MgZnO2 (Pmc21) with Ce on 6.25% of the Mg sites (1.3×10²¹ cm⁻³), ordered alloy, periodic array of neutral dopants, at the undoped r2SCAN lattice, no spin-orbit coupling
functional: LAK on r2SCAN geometries
remark: the same calculation in HSE06 missed its lab check
computed band-gap change ΔE_g for jellium electron doping of the pure host to the same carrier concentration: -0.011 eV
optical band gap widening (undoped host, same electron concentration, jellium background): 1.085 eV
Drude effective mass of the pure host with as many conduction electrons on a homogeneous positive background: 0.504 m_e
unscreened plasma frequency of the undoped host with the same number of electrons in a jellium background: 1.90 eV

beryllium-doped SiGe (F-43m) with a dopant concentration of 7.3×10²⁰ atoms/cm³ (3.12% of the germanium replaced), non-SOC calculation, ordered alloy host at its undoped r2SCAN lattice constants, periodic neutral impurity array
functional: TASK on r2SCAN geometries
remark: the same calculation in HSE06 missed its lab check
computed bandgap shift of the undoped host with the same number of holes and a uniform compensating background: 0.035 eV
Drude effective mass of the pure host with as many valence-band holes on a homogeneous negative background: 0.323 m_e
unscreened free-carrier plasma energy of the dopant-free host under p-type jellium doping to the same carrier concentration: 2.50 eV

2H-WSe2:Br (P63/mmc, [Br] = 6.7×10²⁰ cm⁻³, 2.08% of Se sites), neutral dopants periodically arranged in the layered bulk, cell fixed to the undoped r2SCAN+rVV10 one, spin-orbit interaction omitted
functional: TASK on r2SCAN+rVV10 geometries
remark: the same calculation in HSE06 missed its lab check
computed band-gap change ΔE_g for jellium electron doping of the pure host to the same carrier concentration: -0.006 eV

tin-doped GaAs (F-43m) with a dopant concentration of 6.9×10²⁰ atoms/cm³ (3.12% of the arsenic replaced), neutral dopants arranged periodically, fixed undoped r2SCAN cell, without spin-orbit interaction
functional: DFT-r2SCAN
remark: the same calculation in HSE06 missed its lab check
computed bandgap shift of the undoped host with the same number of holes and a uniform compensating background: 0.006 eV
increase in the optical gap ΔE_g,opt (undoped host, equal hole density in jellium): 0.422 eV
Drude effective mass of the pure host with as many valence-band holes on a homogeneous negative background: 0.411 m_e
unscreened free-carrier plasma energy of the dopant-free host under p-type jellium doping to the same carrier concentration: 1.52 eV

GaSb (F-43m) with 6.25% of the Sb atoms replaced by C (1.1×10²¹ cm⁻³), periodic doping, neutral charge state, lattice vectors held at pristine r2SCAN+rVV10 values, SOC off
functional: LAK on r2SCAN geometries
remark: the same calculation in HSE06 missed its lab check
computed bandgap shift of the undoped host with the same number of holes and a uniform compensating background: -0.010 eV
increase in the optical gap ΔE_g,opt (undoped host, equal hole density in jellium): 0.694 eV
Drude effective mass of the pure host with as many valence-band holes on a homogeneous negative background: 0.356 m_e
unscreened free-carrier plasma energy of the dopant-free host under p-type jellium doping to the same carrier concentration: 2.06 eV

wurtzite CdS, space group P6₃mc (No. 186), doped with In at 1.39% of the Cd sites (2.8×10^20 cm^-3), periodic doping, neutral charge state, lattice vectors held at pristine r2SCAN+rVV10 values, SOC off
functional: LAK on r2SCAN geometries
remark: the same calculation in HSE06 missed its lab check
computed band-gap change ΔE_g for jellium electron doping of the pure host to the same carrier concentration: 0.000 eV
optical band gap widening (undoped host, same electron concentration, jellium background): 0.715 eV
Drude effective mass of the pure host with as many conduction electrons on a homogeneous positive background: 0.317 m_e
unscreened plasma frequency of the undoped host with the same number of electrons in a jellium background: 1.10 eV

BN in the cubic F-43m structure with 6.25% of the N atoms replaced by O (5.3×10²¹ cm⁻³), neutral dopants arranged periodically, fixed undoped r2SCAN cell, without spin-orbit interaction
functional: HSE06 on r2SCAN geometries
remark: this method missed its lab check
computed band-gap change ΔE_g for jellium electron doping of the pure host to the same carrier concentration: -0.188 eV
Drude effective mass of the pure host with as many conduction electrons on a homogeneous positive background: 0.452 m_e
unscreened plasma frequency of the undoped host with the same number of electrons in a jellium background: 4.03 eV

magnesium-doped AlAs (F-43m) with a dopant concentration of 6.8×10²⁰ atoms/cm³ (3.12% of the aluminum replaced), neutral dopants arranged periodically, fixed undoped r2SCAN cell, without spin-orbit interaction
functional: DFT-r2SCAN
remark: the same calculation in HSE06 missed its lab check
computed bandgap shift of the undoped host with the same number of holes and a uniform compensating background: 0.025 eV
Drude effective mass of the pure host with as many valence-band holes on a homogeneous negative background: 0.554 m_e
unscreened free-carrier plasma energy of the dopant-free host under p-type jellium doping to the same carrier concentration: 1.30 eV

diamond (Fd-3m structure) in which arsenic substitutes for 1.56% of the carbon atoms (2.8×10²¹ impurities per cubic centimeter), neutral dopants arranged periodically, fixed undoped r2SCAN cell, without spin-orbit interaction
functional: DFT-r2SCAN
remark: the same calculation in HSE06 missed its lab check
computed band-gap change ΔE_g for jellium electron doping of the pure host to the same carrier concentration: -0.014 eV
Drude effective mass of the pure host with as many conduction electrons on a homogeneous positive background: 0.430 m_e
unscreened plasma frequency of the undoped host with the same number of electrons in a jellium background: 2.98 eV

InN (P63mc) with O on 1.39% of the N sites (4.5×10²⁰ cm⁻³), periodic array of neutral dopants, at the undoped r2SCAN lattice, no spin-orbit coupling
functional: LAK on r2SCAN geometries
remark: the same calculation in HSE06 missed its lab check
computed band-gap change ΔE_g for jellium electron doping of the pure host to the same carrier concentration: -0.009 eV
optical band gap widening (undoped host, same electron concentration, jellium background): 1.274 eV
Drude effective mass of the pure host with as many conduction electrons on a homogeneous positive background: 0.325 m_e
unscreened plasma frequency of the undoped host with the same number of electrons in a jellium background: 1.37 eV

InGaZnO4 (R3m) doped with hafnium to 4.9×10²⁰ atoms/cm³ (4% of the zinc sites), Ga and Zn ordered into separate layers, periodic impurities in the neutral charge state, lattice vectors from r2SCAN before doping, SOC off
functional: TASK on r2SCAN geometries
remark: the same calculation in HSE06 missed its lab check
computed band-gap change ΔE_g for jellium electron doping of the pure host to the same carrier concentration: -0.027 eV
optical band gap widening (undoped host, same electron concentration, jellium background): 1.041 eV
Drude effective mass of the pure host with as many conduction electrons on a homogeneous positive background: 0.417 m_e
unscreened plasma frequency of the undoped host with the same number of electrons in a jellium background: 1.80 eV

tellurium-doped In2O3 (Ia-3) containing 9.5×10²⁰ cm⁻³ of substitutional Te_In (3.12% of that sublattice), uncharged dopants in a regular array, each next to 6 oxygen atoms, r2SCAN lattice as before doping, point symmetry 3 at the dopant, SOC ignored
functional: TASK on r2SCAN geometries
remark: the same calculation in HSE06 missed its lab check; another form is close in energy, and other methods may prefer it
computed band-gap change ΔE_g for jellium electron doping of the pure host to the same carrier concentration: -0.053 eV
optical band gap widening (undoped host, same electron concentration, jellium background): 1.084 eV
Drude effective mass of the pure host with as many conduction electrons on a homogeneous positive background: 0.395 m_e
unscreened plasma frequency of the undoped host with the same number of electrons in a jellium background: 1.83 eV

arsenic-doped CdTe (F-43m) with a dopant concentration of 9.0×10²⁰ atoms/cm³ (6.25% of the tellurium replaced), periodic doping, neutral charge state, lattice vectors held at pristine r2SCAN+rVV10 values, SOC off
functional: DFT-r2SCAN
remark: the same calculation in HSE06 missed its lab check
computed bandgap shift of the undoped host with the same number of holes and a uniform compensating background: 0.028 eV
increase in the optical gap ΔE_g,opt (undoped host, equal hole density in jellium): 0.413 eV
Drude effective mass of the pure host with as many valence-band holes on a homogeneous negative background: 0.644 m_e
unscreened free-carrier plasma energy of the dopant-free host under p-type jellium doping to the same carrier concentration: 1.39 eV

hexagonal ZnO (P63mc) with Hf substituting for 6.25% of the Zn atoms (2.6×10²¹ cm⁻³), non-SOC calculation, ordered array of charge-neutral dopants, undoped r2SCAN cell parameters, dopant point group 3m
functional: TASK on r2SCAN geometries
remark: the same calculation in HSE06 missed its lab check; another form is close in energy, and other methods may prefer it
computed band-gap change ΔE_g for jellium electron doping of the pure host to the same carrier concentration: -0.279 eV
optical band gap widening (undoped host, same electron concentration, jellium background): 2.518 eV
Drude effective mass of the pure host with as many conduction electrons on a homogeneous positive background: 0.665 m_e
unscreened plasma frequency of the undoped host with the same number of electrons in a jellium background: 3.31 eV

2H-WSe2 (space group P63/mmc) doped with 2.0×10²¹ cm⁻³ vanadium occupying 12.5% of the tungsten sites, neutral dopants periodically arranged in the layered bulk, cell fixed to the undoped r2SCAN+rVV10 one, spin-orbit interaction omitted
functional: TASK on r2SCAN+rVV10 geometries
remark: the same calculation in HSE06 missed its lab check
computed bandgap shift of the undoped host with the same number of holes and a uniform compensating background: 0.008 eV

γ-polytype InSe (R3m) where Si occupies 3.12% of the In sites, dopant density 5.3 × 10²⁰ cm⁻³, bulk, supercell with neutral dopants, site next to 3 Se and 1 In in the upper (+z) half-layer, fixed undoped r2SCAN+rVV10 lattice, Wyckoff site symmetry 3m, spin-orbit coupling omitted
functional: LAK on r2SCAN+rVV10 geometries
remark: the same calculation in HSE06 missed its lab check; another form is close in energy, and other methods may prefer it
computed band-gap change ΔE_g for jellium electron doping of the pure host to the same carrier concentration: 0.000 eV